DFT results

Compound  Case  Method  Remark  Et − Ev (0/-1), a-SiO2 [eV]  (0/-1) charge transition level below the CBM of amorphous SiO2 [eV]
a C dangling bond (backed by three Si, a C adatom on the hollow site) near the interface of SiO2 on the polar faces of 4H-SiC (model 3)  0.4 Å into the amorphous SiO2 from interface 1, the Si face, (0001), of 4H-SiC against SiO2  HSE06  one site in one model; this method missed its lab check  4.67  2.80